First-principles data

According to r2SCAN, for the best-conducting or the mean polarisation, the calcium chromium sulfide Ca$_{3}$CrS$_{5}$ in P6$_{3}$/mcm, hexagonal has a photon energy at which the interband ε$_{2}$ reaches 1 for the best-conducting or the mean polarization of 1.30 eV.
At the r2SCAN+rVV10 level, a (010) slab of potassium copper tantalum selenide KCu$_{2}$TaSe$_{4}$ in Ama2, orthorhombic shows an ionization potential of 4.56 eV.
At the HSE level, the yttrium scandium nitride Y$_{2}$ScN$_{3}$ in P$\bar{3}$m1, trigonal shows a HSE06 BTE lattice thermal conductivity κ$_{L}$ in the best-conducting direction at 300 K of 12.77 W m-1 K-1.
At the the Boltzmann equation for a metal (r2SCAN, scaled by Ziman's formula, with PBEsol's spin-orbit correction) level, the Sc-Ni-Pt compound Sc$_{4}$NiPt$_{2}$ in R$\bar{3}$m, rhombohedral shows an electrical resistivity due to phonon scattering at 77 K in the Ziman approximation, using r2SCAN with any correction for spin-orbit interaction of 3.96 micro-ohm cm.